Simulation summary

dielectric-dependent range-separated hybrid r2SCAN run on Ni_W-V_S defect pair in a free-standing 2H-WS2 monolayer (remark: such values missed their lab check) finished: ε(+1/0) − Ev = 0.67 eV, Ec − ε(+1/0) = 2.26 eV, (+1/0) charge transition level relative to the vacuum level = -5.76 eV, ε(0/−1) − Ev = 1.90 eV, Ec − ε(0/−1) = 1.03 eV, (0/-1) charge transition level relative to the vacuum level = -4.53 eV
r2SCAN meta-GGA run on monoclinic ZrO2 (P21/c, No. 14), vacancy-titanium pair (V_O–Ti_Zr), ground-state configuration in each charge state (remark: not checked against measurements) finished: ε(+2/+1) − Ev = 2.66 eV, dε(+2/+1)/dP, referenced to the VBM = 5 meV/GPa, pressure coefficient of the (+2/+1) transition level relative to the conduction band, as depth below the CBM = -5 meV/GPa
DD-r2SCAN run on 4H-SiC (P63mc), Sc on Si's site next to interstitial C, on the quasi-cubic site of Si, net spin 0 μB at charge -1 and 1 μB at charge -2 finished: ε(−1/−2) − Ev = 2.84 eV, Ec − ε(−1/−2) = 0.66 eV
r2SCAN meta-GGA run on zincblende GaP (F-43m, No. 216), oxygen-cadmium pair (O_P–Cd_Ga), ground-state configuration in each charge state (remark: not checked against measurements) finished: ε(0/−2) − Ev = 1.55 eV, dε(0/-2)/dP, referenced to the VBM = 12 meV/GPa, pressure coefficient of the (0/-2) transition level relative to the conduction band, as depth below the CBM = -31 meV/GPa
DD-RSH-CAM run on Ge4SeS3 (P-1, No. 2), substitutional copper impurity at the germanium site (Cu_Ge), ordered alloy, host site 2i (neighbors: 2 × S, 1 × Se, ⟨d⟩ = 2.48 Å) (remark: less sure for a partly filled d or f shell; this method missed its lab check) finished: ε(0/−1) − Ev = 0.32 eV, Ec − ε(0/−1) = 1.26 eV
DD-PBE0 on r2SCAN geometries run on single interstitial Ru atom in a-La2O3, averaged over cells with only the lowest-energy site of each counted (remark: not checked against measurements; a learned potential made the glass) finished: ε(+4/+3) − Ev = 1.83 eV
r2SCAN meta-GGA run on α-Al2O3, tungsten at an interstitial site (W_i), total magnetic moment 0 μB for q = 0 and 1 μB for q = -1 (remark: one charge is never the lowest (negative U); this method missed its lab check) finished: ε(0/−1) − Ev = 6.55 eV, Ec − ε(0/−1) = 0.60 eV
HSE06 hybrid DFT run on zinc-blende GaAs (F-43m), Ta on Ga's site, net spin 0 μB at charge +2 and 1 μB at charge +1 finished: ε(+2/+1) − Ev = 0.15 eV, Ec − ε(+2/+1) = 1.20 eV
DD-RSH-CAM run on YAl3N4 (Cm, No. 8), substitutional vanadium impurity at the aluminum site, ordered alloy, Wyckoff position 2a, coordinated by 4 N at an average distance of 1.95 Å (remark: less sure for a partly filled d or f shell; this method missed its lab check) finished: ε(+2/+1) − Ev = 1.28 eV, Ec − ε(+2/+1) = 2.98 eV, ε(+1/0) − Ev = 1.88 eV, Ec − ε(+1/0) = 2.38 eV, ε(0/−1) − Ev = 3.96 eV, Ec − ε(0/−1) = 0.30 eV
G0W0@r2SCAN + r2SCAN+rVV10 relaxation energies run on cristobalite-like GeSe2 (I-42d, No. 122), substitutional ruthenium impurity at the germanium site (Ru_Ge) (remark: less sure for a partly filled d or f shell; a lower state may be missing; not converged with the cell's size; not checked against measurements) finished: ε(0/−1) − Ev = 1.67 eV
HSE06 hybrid DFT run on diamond cubic Si, fluorine-bismuth pair (F_i–Bi_Si), ground-state configuration in each charge state (remark: the pair may not be bound) finished: ε(+2/0) − Ev = 0.13 eV, dε(+2/0)/dP, referenced to the VBM = -20 meV/GPa, pressure coefficient of the (+2/0) transition level relative to the conduction band, as depth below the CBM = 2 meV/GPa
r2SCAN meta-GGA run on 2H-AlN, substitutional oxygen impurity at the nitrogen site (O_N), total magnetic moment 1 μB for q = 0 and 0 μB for q = -1 (remark: one charge is never the lowest (negative U); this method missed its lab check) finished: ε(0/−1) − Ev = 4.52 eV, Ec − ε(0/−1) = 0.39 eV
r2SCAN meta-GGA run on single interstitial Ni atom in a-InGaZnO4, averaged over cells with only the lowest-energy site of each counted (remark: not checked against measurements; a learned potential made the glass) finished: ε(+3/+2) − Ev = 0.32 eV
HSE06 hybrid DFT run on rutile SnO2 (P42/mnm, No. 136), zinc-niobium pair (Zn_Sn–Nb_Sn), ground-state configuration in each charge state (remark: not checked against measurements) finished: ε(0/−1) − Ev = 0.89 eV, dε(0/-1)/dP, referenced to the VBM = -3 meV/GPa, pressure coefficient of the (0/-1) transition level relative to the conduction band, as depth below the CBM = 58 meV/GPa
DD-PBE0 on r2SCAN geometries run on single interstitial Ge atom in a-ZrO2, averaged over cells with only the lowest-energy site of each counted (remark: not checked against measurements; a learned potential made the glass; charge or spin leaves the guest in some cells) finished: ε(+2/0) − Ev = 4.16 eV
HSE06 hybrid DFT run on 1T-HfS2 (P-3m1), Li on Hf's site finished: ε(−1/−3) − Ev = 0.85 eV, Ec − ε(−1/−3) = 1.02 eV